DFT results

formula; space group; case; functional; remark; result
Nb2CSn MAX phase; P63/mmc; -; DFT (PBEsol); -; cell volume per atom 16 Å^3/atom
orthorhombic LiSr2Ge3; Pnnm; -; DFT (PBEsol); -; "unit-cell edge length a 11.01 Å; b 11.73 Å; unit cell dimension c 4.562 Å; mass per unit volume 4.508 g/cm^3; nearest-neighbor distance averaged over all atoms 2.770 Å; shortest bond length from Li to its first coordination sphere 2.763 Å"
monoclinic ordered W0.5Mo0.5S1.75Se0.25; Cm; uniaxially strained by +0.5% along [001]; PBE+D3(BJ); -; "first-shell S bond distance (max.) 2.417 Å; average Poisson strain -0.084 %"
orthorhombic ordered Ge0.25Si0.75C; Amm2; keeping the SnSi3C4 lattice; DFT (PBEsol); -; "nearest-neighbor distance averaged over all atoms 1.946 Å; avg. NN distance at the Ge site (4 neighbors) 2.007 Å"
trigonal CoCuAl; P3m1; -; EAM (force field); doubtful: it relaxed to a cell whose proportions differ from the given one's by over 8%; "C44 25.61 GPa; Poisson's ratio (Voigt–Reuss–Hill average) 0.338; longitudinal acoustic velocity (polycrystalline average) 4.414 km/s; polycrystalline shear wave velocity 2.186 km/s; Debye temperature from elastic constants 309.8 K"
BaGe2V2O8; P-3m1; -; PBE+U; -; "unit-cell edge length a 5.757 Å; unit cell dimension c 8.336 Å"
TaNbO5; Pm; -; GW (G0W0@PBE); -; theoretical smallest valence-to-conduction band gap at the same k-point 4.176 eV
Sn4GeSi7; Pm; -; DFT (PBE); doubtful: the gap is so narrow that the bands may be inverted; hole effective mass (harmonic mean over directions) 0.128 m₀